DFT results

MgCd3S4 [Pmm2] by r2SCAN+SOC -> volume 25 Å³ per atom
lithium hexafluorohafnate [P-31m] by r2SCAN-L -> formation energy -3.6 eV per atom